{"formula": "hydrogen adsorption system on bcc molybdenum (211) with one adsorbed atom per cell", "case": "146 Å² surface cell", "xc": "DFT-r2SCAN", "average Mo–H bond length between deposited atoms and the substrate [angstrom]": 1.89}